Within r²SCAN+rVV10, a surface O atom (bonded to 3 Hf, and to Ta of the adsorbate; 1.0 Å below the adsorbate-free surface's top heavy atom; one of 2 alike) beside reacted TaF5 (split into F4Ta (on Hf and O) and F (on Hf)) on bare monoclinic-phase HfO$_{2}$ ($\bar{1}$11) substrate (adsorbed at an areal density of 0.76/nm²) (remark: other products may be lower) is found to have a length of the shortest oxygen–hafnium bond of 2.11 Å, a length of the longest oxygen–hafnium bond of 2.20 Å and a substrate–adsorbate bond distance d(O–Ta) of 2.54 Å.